Q: What does SevenNet-l3i5 (machine-learned potential) give for a K substitutional on Ba (9-fold site) in Ba₄Ti₂PtO₁₀ [Cmce] (1 of 8 replaced)?
A: The substitution energy is 3.15 eV.

Task: estimate the DFT (PBE) result for neutral antisite Si on the Ni sublattice in TaNiSi [F-43m] (supercell size: 24 atoms).
Answer: density of states within about 0.4 eV of the Fermi level 0.545 states/eV per atom

Q: What does HSE03 give for Cs₃V₂CrF₁₂ [Amm2]?
A: The largest spin moment on one atom is 2.379 μB.

Task: estimate the DFT (PBE) result for the (001) surface of BiGaO₃ [C2/m] (slab thickness = 20.7 Å).
Answer: electron affinity 3.18 eV